According to hybrid DFT (HSE06), the (001) surface of B19 MoRh (space group Pmma) (19.1 Å film) has a workfunction of 4.79 eV.
According to r²SCAN+D3(BJ), the neutral hydrogen interstitial in yttrium scandium indium nitride (Y₃Sc₂In₂N₇) (space group R3m, No. 160) (42-atom supercell, referenced to the pure elements) has a defect formation energy of 1.17 eV.